Calculated properties

DFT-PBEsol run on Cu₃Rh (Cmmm, orthorhombic) finished: electron-phonon resistivity at 300 K = 8.0 μΩ cm